Simulation summary

vacancy-ordered double perovskite Rb2ZrCl6 [Fm-3m] (on the lattice of Rb2TiCl6) was studied in WC, where its calculated minimum direct band gap equals 3.361 eV.
NaCl (common salt) was studied in GW (G0W0 from PBE), where its calculated Eg equals 8.12 eV. In the lab, it shows a band gap of 8.5 eV (NaCl type).